Calculations on a 2D form of Sn3SSe5 with PBEsol (remark: doubtful) yield an E_vac − E_CBM of 5.3 eV.
Calculations on YInN2 (space group P4/mmm) with PBE yield a Fermi-level density of states of 0.013 states/eV per atom.